Calculated properties

HRhS2 (Pmn21) was studied in rVV10 (remark: without LO-TO splitting), where its highest zone-center phonon equals 2495 cm⁻¹.